{"compound": "amorphous Si3N4 surface with 4.3 NH2 and 4.3 NH groups per nm²", "system": "surface N atom (bonded to H and 2 Si; donating an H bond to N; 2.2 Å below the surface's top heavy atom; one of 5 alike)", "method": "HSE06 ΔSCF on r²SCAN+rVV10 geometries", "remark": "its lab check passed, but had no case like this; one small patch, and a learned potential made the glass; the surface is metastable, as it has a lower form", "N 1s binding energy (referenced to the vacuum level, calibrated to one measured line) [eV]": 401.43, "N 1s core-level shift with respect to the substrate line [eV]": 0.36}